Computed values

r2SCAN gives Ti2Ga2O7 (I4/m) a ρ of 4.65 g cm⁻³, an E_hull (compound itself excluded from the hull) of 12 meV/atom and an E_coh of 5.93 eV atom⁻¹.